Task: estimate the r2SCAN+rVV10 result for the etch step *HfBr2 + HBr(g) → *HfBr2-Br + H (on 1 O) (HBr splitting its H-Br bond; once the site has reacted with 2 HBr) on clean (001)-oriented slab of monoclinic HfO2 (1.06 nm² cell) (remark: the surface is metastable, as it has a lower form).
Answer: Bader atomic charge of the reacting hafnium atom in the transition-state structure 2.61 e, Bader atomic charge of the reacting oxygen atom in the transition-state structure -1.28 e, Bader atomic charge of the reacting bromine atom in the transition-state structure -0.40 e and Bader atomic charge of the reacting hydrogen atom in the transition-state structure 0.35 e

Q: What does r2SCAN+rVV10 give for the reaction O-Hf(NEtMe)3* + MeNH2 → O-Hf(NHMe)(NEtMe)2* + HNEtMe (co-reactant's ligand exchange; following O-H* + Hf(NEtMe)4 → O-Hf(NEtMe)3* + HNEtMe; the grafted Hf is bonded to one O and one OH of the surface) on α-cristobalite SiO2(101) with 4.9 single silanols per nm² (1.63 nm² cell)?
A: The qB(reacting Hf, TS) is 2.52 e and the qB(reacting H, TS) is 0.48 e.